First-principles data

## BaSrNbTiO6 (P4/nmm)
optB88-vdW results
D(E) averaged from about 0.4 eV below to about 0.4 eV above E_F: 0.203 states/eV per atom